Formula  Symmetry  Method  Average Bader volume of C [Å^3]  Average Bader volume of H [Å^3]  Average Bader volume of O [Å^3]  Average Bader volume of N [Å^3]  Average Bader volume of Br [Å^3]
C13H10BrNO  P-1, no. 2  r2SCAN+rVV10  10.2  5.7  17.9  13.6  36.1